Simulation summary

[r2SCAN with HSE06 band edges] Ba2Ga6O11 in Pnnm, O vacancy, site 8h at 0.18 0.55 0.16, in the growth that favours it most (remark: further charges may be stable): defect formation energy at mid-gap = 0.07 eV
[r2SCAN+rVV10 with HSE06 band edges] C10H12CdN4O4 in P-1, O vacancy, site 2i at 0.13 0.29 0.89, in equilibrium with the phases into which the crystal would decompose: defect formation energy at mid-gap = 2.07 eV
[r2SCAN+rVV10 with HSE06 band edges] BiSe2 in C2/m, Se vacancy, site 4i at 0.42 0 0.04, in the growth that favours it most: defect formation energy at mid-gap = 0.82 eV
[r2SCAN with HSE06 band edges] monoclinic ZnAs2, O atom occupying an As lattice site, site 4e at 0.07 0.74 0.89, in the growth that favours it most: defect formation energy at mid-gap = 2.03 eV